r2SCAN+rVV10 gives a free-standing (011) film of 8 cation layers cut from polar orthorhombic (Pca21) Hf0.5Zr0.5O2 (polar axis c, Hf and Zr in alternate planes, at -1.5% biaxial strain, with 1 × (OH⁻ added on the positive face and H⁺ added on the negative face) per 36 Å² cell) (remark: not checked against measurements) a tension-positive in-plane stress of the strain-matched bulk in the direction of the 5.17 Å cell edge of -6.62 GPa, a yy component of the bulk stress tensor at equal strain (x along the 5.17 Å cell vector, z along the film normal, positive for tension) of -5.50 GPa, a magnitude of σxy in the identically strained bulk (x along the 5.17 Å cell edge, y in-plane) of 0.04 GPa, a surface stress f along the 5.17 Å cell axis (f > 0 for tension) of 0.00 N/m, an in-plane surface stress normal to the 5.17 Å lattice vector (positive = tensile) of 4.03 N/m and an absolute in-plane shear surface stress parallel to the 5.17 Å cell edge of 0.04 N/m.